DFT results

mono-F-terminated Si(100)-(2×1) (one F bonded to each dimer atom), etch step F2(g) → F (on a further Si and a further Si) + F (on a further Si), with the surface's Si-Si parted (the first reaction of F2 near the Si-Si back bond of (*Si)SiF3; once the site has reacted with 2 F2; Ge in place of one of the site's Si neighbours), 1.18 nm² cell / transition-state theory on r2SCAN+rVV10 (remark: this method missed its lab check on barriers; another bond may react more easily; the saddle may be that of another motion) / log10 r (r in s⁻¹ per free site) from the gas phase at 1 Torr, 25 °C 4.6 / log10 r (r in s⁻¹ per free site) from the gas phase at 1 Torr, 250 °C 4.0 / log10 r (r in s⁻¹ per free site) from the gas phase at 1 Torr, 600 °C 3.8
the gas-phase dissociation nPr → CH3CH2CH + H, parent molecule: propyl radical / ωB97M-V//ωB97X-D3(BJ) (remark: not checked against measurements; a ground state's spin is unsure) / D_0 4.61 eV
bond scission in MoO₂(NH₂)Cl₂* to give MoO₂Cl₂* and NH₂* on a β-Mo₂N(001) slab terminated by Mo and N atoms / RPBE//rev-vdW-DF2 / activation energy (Ea) relative to the adsorbed reactant state 0.53 eV
the gas-phase reaction [V(OEt)4]2 → 2 V(OEt)4 / a collision-limit estimate on PBE0-D3(BJ) (remark: not checked against measurements; a ground state's spin is unsure; at the collision or kT/h limit) / upper bound on log10(k∞/s⁻¹) at 400 °C 13.1
single Cu adatom on monolayer MoS2 under 3% of biaxial tension / rev-vdW-DF2 (remark: the same calculation in r2SCAN+rVV10 missed its lab check on barriers) / lowest hopping diffusion barrier 0.282 eV
quartz (O₂Si) (P3₂21, trigonal), pair made of substitutional C on the Si site and a Na interstitial defect, charge +1, C1 symmetry, local vibrational mode: the 2nd highest of 5, in a phonon gap / r²SCAN / fraction of the mode's kinetic energy localized on the defect's C atom 0.41 / fractional contribution to the mode kinetic energy from an O atom in the neighbourhood of the defect 0.14 / normalized kinetic energy distribution (KED) weight in the mode for a neighboring O atom 1.41 Å away from the defect's C 0.13 / normalized kinetic energy distribution (KED) weight in the mode for a neighboring O atom 1.37 Å away from the defect's C 0.03 / normalized kinetic energy distribution (KED) weight in the mode for a neighboring O atom 1.42 Å away from the defect's C 0.03 / inclination to the c axis of the motion of the carbon atom in the defect 68 °
amorphous Al₂O₃ with 7.2 OH per 100 Å² of surface, reaction O-H* + Mo(NMe2)4 → O-Mo(NMe2)3* + HNMe2 (Mo(NMe2)4 = tetrakis(dimethylamido)molybdenum) at a full inhibitor layer of bis(dimethylamino)dimethylsilane (bound by SiMe2(NMe2)2 + H* → SiC4H12N* + C2H7N; 1.8 per nm²), less one molecule per cell,, 1.11 nm² cell, gas at 10 Pa / transition-state theory on optB88-vdW//r2SCAN+rVV10 (remark: not checked against measurements; an unconfirmed saddle; its electronic state is in doubt; one patch of a glass that a learned potential made; the slab has a lower form; with estimated vibrations) / log10 of the net turnover frequency in s⁻¹ at 150 °C, neglecting competing reactions 4.1 / log10 of the net turnover frequency in s⁻¹ at 250 °C, neglecting competing reactions 3.0 / log10 of the net turnover frequency in s⁻¹ at 350 °C, neglecting competing reactions 1.6
a-In–Ga–Zn–O with cation ratio In:Ga:Zn = 2:2:1, O atom (bonded to 1 In, 1 Ga and 1 Zn; 2.99 Å from the defect) at interstitial H (charge -1; as a hydroxyl; nearest metals Ga at 2.3 Å, In at 2.5 Å, In at 2.7 Å, In at 2.9 Å and Zn at 3.2 Å) / LAK on r2SCAN geometries (remark: such values missed their lab check; a learned potential made the glass; metals trap two of the electrons, and in HSE06 such forms are almost never as stable as charge +1) / nuclear quadrupole coupling constant C_Q of ¹⁷O 3.76 MHz